Computed values

Compound & Space group & Theory & Volume [Å^3/atom] \\
\hline
ScTiC2 & R-3m & SevenNet-l3i5 (machine-learned potential) & 11.4 \\